* (10-11)-oriented Co3GaGe2 surface [P6/mmm], terminated by 2 Co over Ge: r2SCAN workfunction 4.26 eV
* SrPtSi [P213], (100) surface, ending in Si over Sr: r2SCAN workfunction 3.37 eV
* (10-10)-oriented BaLaPd4Sn2 surface [P-6m2], terminated by BaPd2 over LaPd2: r2SCAN workfunction 2.90 eV
* (10-11)-oriented ScRh3Si7 surface [R-3c], terminated by Si over RhSi and Si: r2SCAN workfunction 4.47 eV
* (111)-oriented B2 YRh surface, terminated by half a plane of Rh over Y: r2SCAN workfunction 3.29 eV
* Sc2Nb3Ge4 [Pnma], (100) surface, ending in 3 Ge over 3 Nb: r2SCAN workfunction 3.86 eV
* (101)-oriented YFe2Si2 surface [I4/mmm], terminated by Fe over Si: r2SCAN workfunction 4.44 eV
* (10-11)-oriented SrPd5 surface [P6/mmm], terminated by half a plane of Pd over SrPd2: r2SCAN workfunction 3.93 eV